Simulation summary

According to GGA-PBEsol, the (0 0 1) surface plane of rock-salt lanthanum phosphide [Fm-3m, cubic] (15.1 Å thick film) (remark: doubtful) has a D(E) averaged from about 0.2 eV below to about 0.2 eV above EF of 0.062 states/eV per atom.
At the r2SCAN meta-GGA level, a sheet of 1T-NbSe2 [P-3m1] (1 layer) shows a D(E) averaged from about 0.2 eV below to about 0.2 eV above EF of 0.666 states/eV per atom.